Crystal	Space group	Theory	Vibrational free energy (50 K) [meV/atom]	Vibrational free energy (100 K) [meV/atom]	Vibrational free energy (200 K) [meV/atom]	Vibrational free energy (298 K) [meV/atom]	Vibrational free energy (600 K) [meV/atom]	Vibrational free energy (1000 K) [meV/atom]
C2H5Cl3O	No. 29	r2SCAN+rVV10	182	179	166	149	72	-71
cadmium chloride	No. 166	r2SCAN+rVV10	27	21	-1	-35	-182	-437
CuFeAlO4	No. 4	r2SCAN+U	73	72	65	52	-24	-179
SrMgTe2	No. 62	r2SCAN+rVV10	21	14	-14	-53	-218	-496
NaCl-type terbium monosulfide	-	DFT (r2SCAN)	33	29	10	-20	-154	-391
yttrium francisite (YCu3O2(SeO3)2Cl)	-	DFT (r2SCAN)	61	59	46	26	-73	-260
Y3ScO6	No. 206	DFT (r2SCAN)	62	60	53	37	-48	-218
iron fluorosulfate	No. 15	r2SCAN+U	88	86	78	63	-14	-168
CsZr2(AsO4)3	R-3c	DFT (r2SCAN)	71	68	56	37	-57	-236
SrGe(BO3)2	R-3	DFT (r2SCAN)	100	99	93	80	13	-127
Si2BAs	I-42d	DFT (r2SCAN)	71	70	63	49	-30	-190
ZnBeGe2N4	I-4	DFT (r2SCAN)	88	87	82	71	6	-132
Cs2Sr2BiSb	No. 99	r2SCAN+rVV10	10	-1	-40	-91	-293	-621
m-Ni4B3	-	DFT (r2SCAN)	65	64	56	40	-45	-213
InS	C2/m	r2SCAN+rVV10	31	27	6	-26	-165	-408
Sr2MnSbO6	No. 87	r2SCAN+U	59	58	47	29	-65	-246
wurtzite aluminum phosphide	No. 186	DFT (r2SCAN)	57	56	47	30	-61	-238
Tl4CdI6	No. 128	r2SCAN+rVV10	7	-7	-51	-107	-323	-671
AlB2-type BaGa2	-	DFT (r2SCAN)	19	12	-16	-56	-223	-505
TlAcI	No. 166	r2SCAN+rVV10	12	1	-35	-84	-278	-595
Ag4TeO5	No. 87	DFT (r2SCAN)	47	42	24	-3	-125	-345
Sr3ErRhO6	No. 167	DFT (r2SCAN)	54	52	41	21	-78	-266
Sr3InCrO6	No. 167	r2SCAN+U	55	53	42	23	-73	-259
RbSnSe2S	No. 2	r2SCAN+rVV10	24	17	-11	-49	-211	-484
perovskite strontium germanate	-	DFT (r2SCAN)	62	60	51	35	-54	-227
SnSiO3	No. 13	DFT (r2SCAN)	80	77	67	49	-37	-205
Nb2Ru3Ge2	R3m	DFT (r2SCAN)	35	32	18	-8	-129	-348
La2SnO5	No. 62	DFT (r2SCAN)	54	52	39	19	-84	-276
SrGeWO6	No. 149	DFT (r2SCAN)	69	67	57	40	-48	-220
CoCrSe2	Pmm2	r2SCAN+rVV10	32	28	9	-20	-154	-390
Lu2GeO5	No. 14	DFT (r2SCAN)	66	64	54	36	-55	-231
cesium hypophosphite	No. 62	DFT (r2SCAN)	123	118	101	77	-26	-207